We ran r2SCAN with semicore states on an O atom (bonded to 3 In and 1 Ga at 1.90 to 2.36 Å) in amorphous In-Ga-Zn oxide (In:Ga:Zn = 3:2:1) (defect-free, quenched sample 4) (remark: such values missed their lab check; a learned potential made the glass) and found that its ¹⁷O quadrupole coupling C_Q (eQV_zz/h) is -1.98 MHz.

We ran r²SCAN on an O atom (bonded to 1 Ga and 2 Zn; 3.76 Å from the defect) at an O vacancy (charge 0; the missing O was bonded to 1 Ga and 3 Zn; nearest metals Zn at 1.4 Å, Zn at 1.8 Å, Zn at 2.1 Å, Ga at 2.2 Å and Ga at 3.5 Å) in non-crystalline Ga-Zn oxide of metal composition Ga:Zn = 1:1 (remark: such values missed their lab check; a learned potential made the glass) and found that its ¹⁷O quadrupole coupling C_Q (eQV_zz/h) is 5.03 MHz and its electric-field-gradient (EFG) asymmetry η is 0.24.

When an O atom (bonded to 2 In and 2 Zn; 3.09 Å from the defect) at an O vacancy holding one H (charge -1; as H on metal; the missing O was bonded to 2 In and 1 Ga; nearest metals In at 2.0 Å, In at 2.1 Å, Ga at 2.1 Å, Zn at 2.7 Å and Zn at 3.2 Å) in a-In–Ga–Zn–O with cation ratio In:Ga:Zn = 2:1:1 is calculated with HSE06 on r2SCAN geometries (remark: such values missed their lab check; a learned potential made the glass; it may ionize in a larger cell; metals trap two of the electrons, and in HSE06 such forms are almost never as stable as charge +1; the sign means little, as η is near 1), the ¹⁷O quadrupole coupling C_Q (eQV_zz/h) is -1.31 MHz.

When an O atom (bonded to 2 In and 2 Zn at 2.03 to 2.31 Å) in non-crystalline In-Zn oxide of metal composition In:Zn = 1:5 (defect-free, melt-quenched sample 6) is calculated with r2SCAN with semicore states (remark: such values missed their lab check; a learned potential made the glass), the ¹⁷O quadrupole coupling C_Q (eQV_zz/h) is -2.55 MHz.

We ran LAK on r2SCAN geometries on an O atom (bonded to 2 Ga and 2 Zn at 1.83 to 2.24 Å) in a-In–Ga–Zn–O with cation ratio In:Ga:Zn = 1:3:2 (defect-free, melt-quenched sample 8) (remark: such values missed their lab check; a learned potential made the glass) and found that its ¹⁷O quadrupole coupling C_Q (eQV_zz/h) is 2.59 MHz.

When an O atom (bonded to 1 Ga and 2 Zn; 2.75 Å from the defect) at an O vacancy holding two H (charge 0; as two H on metals; the missing O was bonded to 2 Ga and 1 Zn; nearest metals Ga at 2.0 Å, Zn at 2.0 Å, Ga at 2.3 Å, Ga at 3.2 Å and Ga at 3.2 Å) in non-crystalline Ga-Zn oxide of metal composition Ga:Zn = 2:1 is calculated with HSE06 on r2SCAN geometries (remark: such values missed their lab check; a learned potential made the glass), the ¹⁷O quadrupole coupling C_Q (eQV_zz/h) is 5.03 MHz.

When an O atom (bonded to 1 In and 2 Ga; 3.63 Å from the defect) at an O vacancy holding two H (charge 0; as two H on metals; the missing O was bonded to 1 In, 1 Ga and 1 Zn; nearest metals Zn at 1.8 Å, Ga at 2.1 Å, In at 2.6 Å, Ga at 3.1 Å and Ga at 3.2 Å) in a-In–Ga–Zn–O with cation ratio In:Ga:Zn = 1:2:1 is calculated with LAK on r2SCAN geometries (remark: such values missed their lab check; a learned potential made the glass), the ¹⁷O quadrupole coupling C_Q (eQV_zz/h) is -3.14 MHz.

We ran r2SCAN with semicore states on an O atom (bonded to 4 In at 2.07 to 2.28 Å) in non-crystalline In-Ga oxide of metal composition In:Ga = 2:1 (defect-free, melt-quenched sample 8) (remark: such values missed their lab check; a learned potential made the glass) and found that its ¹⁷O quadrupole coupling C_Q (eQV_zz/h) is 1.51 MHz.

When an O atom (bonded to 1 In, 1 Ga and 2 Zn; 3.73 Å from the defect) at an O vacancy holding one H (charge +1; as H on metal; the missing O was bonded to 1 In, 2 Ga and 1 Zn; nearest metals Ga at 1.8 Å, Zn at 2.2 Å, In at 2.4 Å, Ga at 3.1 Å and Zn at 3.5 Å) in a-In–Ga–Zn–O with cation ratio In:Ga:Zn = 2:3:1 is calculated with HSE06 on r2SCAN geometries (remark: such values missed their lab check; a learned potential made the glass; includes a lasting rearrangement of the glass), the ¹⁷O quadrupole coupling C_Q (eQV_zz/h) is -0.64 MHz.

We ran HSE06 on r2SCAN geometries on an O atom (bonded to 4 Zn; 3.06 Å from the defect) at an O vacancy holding one H (charge -1; as H on metal; the missing O was bonded to 4 Zn; nearest metals Zn at 1.6 Å, Zn at 1.8 Å, Zn at 1.8 Å, Zn at 2.5 Å and Zn at 3.4 Å) in amorphous Ga-Zn oxide (Ga:Zn = 1:5) (remark: such values missed their lab check; a learned potential made the glass; metals trap two of the electrons, and in HSE06 such forms are almost never as stable as charge +1; the sign means little, as η is near 1) and found that its ¹⁷O quadrupole coupling C_Q (eQV_zz/h) is 3.13 MHz.

When an O atom (bonded to 3 In and 1 Zn; 2.78 Å from the defect) at an O vacancy holding one H (charge +1; as H on metal; the missing O was bonded to 2 Ga and 1 Zn; nearest metals Ga at 1.7 Å, Zn at 2.1 Å, Ga at 2.8 Å, Zn at 2.9 Å and In at 3.4 Å) in amorphous In-Ga-Zn oxide (In:Ga:Zn = 2:1:2) is calculated with r²SCAN (remark: such values missed their lab check; a learned potential made the glass; includes a lasting rearrangement of the glass; the sign means little, as η is near 1), the ¹⁷O quadrupole coupling C_Q (eQV_zz/h) is 1.90 MHz and the electric-field-gradient (EFG) asymmetry η is 0.97.

When an O atom (bonded to 4 Zn; 3.30 Å from the defect) at an O vacancy (charge 0; the missing O was bonded to 2 Ga and 1 Zn; nearest metals Ga at 1.0 Å, Ga at 2.0 Å, Zn at 2.4 Å, Zn at 3.1 Å and Zn at 3.6 Å) in a-In–Ga–Zn–O with cation ratio In:Ga:Zn = 1:3:6 is calculated with LAK on r2SCAN geometries (remark: such values missed their lab check; a learned potential made the glass), the ¹⁷O quadrupole coupling C_Q (eQV_zz/h) is -0.89 MHz.

When an O atom (bonded to 2 In and 2 Zn; 3.40 Å from the defect) at an O vacancy holding one H (charge +1; as H on metal; the missing O was bonded to 2 In and 2 Zn; nearest metals In at 1.8 Å, In at 2.1 Å, Zn at 2.4 Å, Zn at 2.7 Å and Zn at 2.9 Å) in a-In–Ga–Zn–O with cation ratio In:Ga:Zn = 5:1:6 is calculated with LAK on r2SCAN geometries (remark: such values missed their lab check; a learned potential made the glass; includes a lasting rearrangement of the glass), the ¹⁷O quadrupole coupling C_Q (eQV_zz/h) is 2.17 MHz.

We ran r2SCAN with semicore states on an O atom (bonded to 3 Ga at 1.82 to 1.97 Å) in amorphous Ga$_2$O$_3$ (defect-free, melt-quenched sample 8) (remark: such values missed their lab check; a learned potential made the glass) and found that its ¹⁷O quadrupole coupling C_Q (eQV_zz/h) is 5.71 MHz.

When an O atom (bonded to 4 In; 3.44 Å from the defect) at an O vacancy holding one H (charge -1; as H on metal; the missing O was bonded to 3 In; nearest metals In at 1.9 Å, In at 2.0 Å, In at 2.7 Å, Zn at 3.0 Å and Zn at 3.1 Å) in non-crystalline In-Zn oxide of metal composition In:Zn = 2:1 is calculated with HSE06 on r2SCAN geometries (remark: such values missed their lab check; a learned potential made the glass; it may ionize in a larger cell; metals trap two of the electrons, and in HSE06 such forms are almost never as stable as charge +1), the ¹⁷O quadrupole coupling C_Q (eQV_zz/h) is -1.69 MHz.

We ran HSE06 on r2SCAN geometries on an O atom (bonded to 4 Zn; 3.39 Å from the defect) at an O vacancy (charge 0; the missing O was bonded to 4 Zn; nearest metals Zn at 1.6 Å, Zn at 1.8 Å, Zn at 1.9 Å, Zn at 2.1 Å and Zn at 3.5 Å) in amorphous In-Zn oxide (In:Zn = 1:3) (remark: such values missed their lab check; a learned potential made the glass) and found that its ¹⁷O quadrupole coupling C_Q (eQV_zz/h) is -1.21 MHz.

We ran LAK on r2SCAN geometries on an O atom (bonded to 1 In and 3 Zn; 2.99 Å from the defect) at an O vacancy (charge 0; the missing O was bonded to 2 In and 1 Zn; nearest metals In at 1.6 Å, Zn at 1.6 Å, In at 2.1 Å, Zn at 2.9 Å and Zn at 3.2 Å) in non-crystalline In-Zn oxide of metal composition In:Zn = 1:2 (remark: such values missed their lab check; a learned potential made the glass; the sign means little, as η is near 1) and found that its ¹⁷O quadrupole coupling C_Q (eQV_zz/h) is 1.16 MHz.

When an O atom (bonded to 3 Ga at 1.88 to 1.90 Å) (the lower in coupling of 2 such) in non-crystalline In-Ga oxide of metal composition In:Ga = 1:5 (defect-free, melt-quenched sample 7) is calculated with r2SCAN with semicore states (remark: such values missed their lab check; a learned potential made the glass), the ¹⁷O quadrupole coupling C_Q (eQV_zz/h) is 5.08 MHz.

We ran LAK on r2SCAN geometries on an O atom (bonded to 3 In at 2.07 to 2.11 Å) in amorphous In-Ga oxide (In:Ga = 1:1) (defect-free, quenched sample 7) (remark: such values missed their lab check; a learned potential made the glass) and found that its ¹⁷O quadrupole coupling C_Q (eQV_zz/h) is 3.79 MHz.

When an O atom (bonded to 1 In and 3 Ga; 2.71 Å from the defect) at an O vacancy holding two H (charge 0; as two H on metals; the missing O was bonded to 2 Ga; nearest metals Ga at 1.7 Å, Ga at 1.9 Å, Ga at 2.6 Å, In at 3.4 Å and In at 3.5 Å) in amorphous In-Ga oxide (In:Ga = 1:2) is calculated with HSE06 on r2SCAN geometries (remark: such values missed their lab check; a learned potential made the glass; includes a lasting rearrangement of the glass), the ¹⁷O quadrupole coupling C_Q (eQV_zz/h) is 2.35 MHz.

When an O atom (bonded to 4 In at 2.11 to 2.23 Å) in amorphous In2O3 (defect-free, quenched sample 6) is calculated with r2SCAN with semicore states (remark: such values missed their lab check; a learned potential made the glass), the ¹⁷O quadrupole coupling C_Q (eQV_zz/h) is 2.25 MHz.

We ran HSE06 on r2SCAN geometries on an O atom (bonded to 2 Ga and 1 Zn; 3.15 Å from the defect) at an O vacancy with one H 3.5 Å away (charge -1; as H on metal; the missing O was bonded to 1 In and 3 Zn; the metals nearest to the vacant site are In at 1.6 Å, In at 1.8 Å, Zn at 2.0 Å, Zn at 3.6 Å and In at 3.9 Å) in a-InGaZnO$_4$ cooled at a rate of 270 × 10¹² K/s (remark: such values missed their lab check; a learned potential made the glass; metals trap two of the electrons, and in HSE06 such forms are almost never as stable as charge +1; includes a lasting rearrangement of the glass) and found that its ¹⁷O quadrupole coupling C_Q (eQV_zz/h) is 5.79 MHz.

When an O atom (bonded to 1 In and 2 Ga at 1.78 to 2.17 Å) in a-In–Ga–Zn–O with cation ratio In:Ga:Zn = 1:4:1 (defect-free, melt-quenched sample 7) is calculated with LAK on r2SCAN geometries (remark: such values missed their lab check; a learned potential made the glass), the ¹⁷O quadrupole coupling C_Q (eQV_zz/h) is 4.49 MHz.

When an O atom (bonded to 3 Ga; 3.33 Å from the defect) at interstitial H (charge +1; as a hydroxyl; nearest metals Ga at 2.4 Å, Zn at 2.5 Å, Zn at 2.5 Å, Ga at 2.6 Å and Ga at 2.8 Å) in non-crystalline Ga-Zn oxide of metal composition Ga:Zn = 5:1 is calculated with HSE06 on r2SCAN geometries (remark: such values missed their lab check; a learned potential made the glass), the ¹⁷O quadrupole coupling C_Q (eQV_zz/h) is 6.38 MHz.